1. InGaZnO4 (IGZO) (P2/m), vacancy–vacancy complex (V_Zn–V_Zn), Ga and Zn ordered in rows, charge -1, spin 1/2, about C1 symmetry, nucleus: In with 5 O at 2.09 to 2.18 Å, 3.23 Å from the atom with the most spin: PBEsol on HSE06 geometries (remark: the isotropic part lacks core polarization) ¹¹⁵In isotropic hyperfine constant -3.34 MHz, anisotropic ¹¹⁵In hyperfine interaction constant b (A∥ = a + 2b) 1.03 MHz
2. cubic indium oxide, native oxygen interstitial (O_i), charge -1, spin 1/2, about C1 symmetry, nucleus: In with 6 O at 2.14 to 2.23 Å, 3.64 Å from the atom with the most spin: r2SCAN on HSE06 geometries (remark: this charge is never the stable one; the isotropic part lacks core polarization) ¹¹⁵In isotropic hyperfine constant -57.3 MHz, anisotropic ¹¹⁵In hyperfine interaction constant b (A∥ = a + 2b) 1.13 MHz